DFT results

compound & space group & system & theory & remark & enthalpy of formation [eV per atom] \\
\hline
Sc$_{1.75}$Gd$_{0.25}$O$_3$ & Ia$\bar{3}$ & random alloy & DFT (r2SCAN) & - & -3.8 \\
SrHf$_{0.75}$Sn$_{0.25}$O$_3$ & I4/mcm & random alloy & DFT (r2SCAN) & The cell didn't keep the structure that is given, since the atoms of one kind of site moved 0.32 Å together, so its values are those of a distorted form & -3.4 \\
Sc$_{0.969}$Al$_{0.031}$N & Fm$\bar{3}$m & random alloy & DFT (r2SCAN) & - & -2.1 \\
LaPd$_2$GaSb & P4/nmm & random alloy & DFT (r2SCAN) & - & -0.9 \\